Computed values

Formula, Space group, Theory, Formation enthalpy [eV per atom], lab value
Cs2GeCl4, Pnma, r²SCAN+rVV10, -1.80, -
rock-salt ScN, Fm-3m, r2SCAN, -2.18, "formation enthalpy -297.9 kJ/mol (NaCl type, 298 K)"
lithium disilicate, P2/c, r2SCAN, -2.83, "Li2Si2O5 (phase not stated): formation enthalpy -2560.9 kJ/mol (single crystal, 298.15 K, solution calorimetry)"
Al5Ta24Se49, Pm, r²SCAN+D4, -0.91, -
Cu3O2(O2), P-1, r²SCAN+U+rVV10, -0.51, -
NbWO5, C2/m, r²SCAN+U, -2.54, -
BiTa3O9, P21/m, r²SCANh, -2.78, -
Mg3HgO2F4, Ibca, HSE06, -2.73, -
SrBiSbO6, P312, r2SCAN, -1.78, -
Ra2CdO3, Pnma, r²SCAN+rVV10, -2.18, -
MgCd2ZnS4, Pc, r2SCAN, -1.06, -
Re25Ge4, I-43m, r2SCAN, 0.14, -
Sn3O2I2, Pnma, r²SCAN+rVV10, -1.01, -
Pt31GeS32, Amm2, r²SCANh, -0.60, -
LaAg7Al5, Imm2, r2SCAN, -0.22, -
Pd9Se, P4/nmm, r²SCAN+rVV10, -0.06, -
Pd3PtGa2Al3, R3m, r2SCAN, -0.77, -
Cu2WO4, P2/c, r2SCAN, -1.51, -
Co3Ni, Pm-3m, r2SCAN, -0.01, -
Hf2Zr4SiBr12, P-1, r²SCAN+rVV10, -1.40, -
CsBa7Sc4Nb4O24, P-43m, r2SCAN, -3.28, -
Si2Te2SeS, C2, r²SCAN+rVV10, -0.31, -
Th2GeSe, I41/amd, r²SCAN+rVV10, -1.40, -
tungsten sulfoselenide, P-6m2, HSE06+D3, -0.76, -
Ti2HgO, R-3m, r2SCAN, -1.37, -
PaBO4, I41/amd, HSE06, -3.21, -
ordered Ga1.5Al0.5O3, P21/m, HSE06, -2.25, -
magnesium aluminum oxide, Pnma, r2SCAN, -3.17, MgAl2O4 (Fd-3m): formation enthalpy -2299.9 kJ/mol (298 K)
Mg8InTe6Se3, P1, HSEsol, -1.01, -
La(CO3)F, P-62c, r2SCAN, -2.95, -
Ag8Al7MoF32, P-1, r2SCAN, -2.85, -
Ni2Zn3Sn, Fd-3m, r²SCAN+rVV10, -0.09, -